Calculated properties

We ran r2SCAN+rVV10 on rhombohedral ScBiAl2O6 (R3, no. 146) and found that its directionally averaged hole effective mass (harmonic mean) is 1.506 m_0.

When 2H-ScCuO2 (P63/mmc, no. 194) (at 3 GPa) is calculated with PBEsol (remark: doubtful), the directionally averaged hole effective mass (harmonic mean) is 1.827 m_0.

We ran r²SCAN on monoclinic SnGeS2 (Pm, no. 6) and found that its directionally averaged hole effective mass (harmonic mean) is 0.222 m_0.

When HfTi2SiO8 (C2/m) is calculated with PW91, the directionally averaged hole effective mass (harmonic mean) is 2.455 m_0.

We ran rSCAN on rocksalt KF (remark: doubtful) and found that its directionally averaged hole effective mass (harmonic mean) is 2.890 m_0.

When LiAsO3 (R3m) is calculated with PBE+D3(BJ), the directionally averaged hole effective mass (harmonic mean) is 1.972 m_0.

We ran PBE on monoclinic Ga7AlP3As5 (Cm, no. 8) and found that its directionally averaged hole effective mass (harmonic mean) is 0.119 m_0.

We ran PBEsol on monoclinic HfSi5N8 (Pm, no. 6) and found that its directionally averaged hole effective mass (harmonic mean) is 1.179 m_0.

We ran PBEsol on Pb2SnTiO6 (R3m) and found that its directionally averaged hole effective mass (harmonic mean) is 0.737 m_0.

When monoclinic NaHSO4 (P21/c, no. 14) is calculated with r²SCAN (remark: doubtful), the directionally averaged hole effective mass (harmonic mean) is 8.283 m_0.

We ran GFN1-xTB (tight binding) on monoclinic GeSi2N4 (Pm, no. 6) (+2% biaxial strain in the (001) plane, other dimensions held) and found that its directionally averaged hole effective mass (harmonic mean) is 2.012 m_0, its E_strain is 11.39 meV atom⁻¹ and its average in-plane stress (tensile positive) is 7.433 GPa.

When monoclinic WMoS4 (Cm, no. 8) is calculated with PBE, the directionally averaged hole effective mass (harmonic mean) is 0.700 m_0.

We ran PBEsol on tetragonal CdPbTe2 (P-4m2, no. 115) and found that its directionally averaged hole effective mass (harmonic mean) is 0.508 m_0.

We ran PBEsol on trigonal Zn3SSe2 (P3m1, no. 156) (+0.5% uniaxial strain along [1-100]) and found that its directionally averaged hole effective mass (harmonic mean) is 0.258 m_0, its E_strain is 0.106 meV atom⁻¹ and its uniaxial stress (tension positive) is 0.416 GPa.

When hexagonal InAlO3 (P63/mmc, no. 194) is calculated with r²SCAN, the directionally averaged hole effective mass (harmonic mean) is 1.488 m_0.

We ran r²SCAN on Pb2AlTaO6 (P4/mmm) and found that its directionally averaged hole effective mass (harmonic mean) is 0.502 m_0.

We ran rSCAN on monoclinic MgZnSi2O6 (Cm, no. 8) (on the lattice of MgZnGe2O6) (remark: doubtful) and found that its directionally averaged hole effective mass (harmonic mean) is 6.804 m_0.

We ran GFN1-xTB (tight binding) on TiO2(B) (-3% biaxial strain in the (001) plane) (remark: doubtful) and found that its directionally averaged hole effective mass (harmonic mean) is 2.803 m_0. When unstrained TiO2 (anatase, I41/amd) is measured, the hole mass is 0.8 m_e.

When orthorhombic BaTiO3 (Amm2, no. 38) is calculated with GLLB-SC (remark: doubtful), the directionally averaged hole effective mass (harmonic mean) is 1.647 m_0.

When rhombohedral GaCdInO4 (R3m, no. 160) (at 7.5 GPa) is calculated with r²SCAN, the directionally averaged hole effective mass (harmonic mean) is 1.540 m_0.

We ran PBE on monoclinic PbMg3Se2Te2 (Pm, no. 6) (on the lattice of PbCd3Se2Te2) (remark: doubtful) and found that its directionally averaged hole effective mass (harmonic mean) is 1.750 m_0.

When an isolated sheet of Sn3Se4S2 (+2% uniaxial strain in its plane, at right angles to a shortest lattice vector, other dimensions held) is calculated with r²SCAN, the directionally averaged hole effective mass (harmonic mean) is 0.474 m_0, the E_strain is 3.401 meV atom⁻¹ and the uniaxial stress as force per unit width (positive for tension) is 1.318 N/m.

When trigonal InGa4BN6 (P3m1, no. 156) is calculated with PBEsol, the directionally averaged hole effective mass (harmonic mean) is 0.570 m_0.

When monoclinic SnSi4Ge5 (Cm, no. 8) is calculated with GFN1-xTB (tight binding), the directionally averaged hole effective mass (harmonic mean) is 0.180 m_0.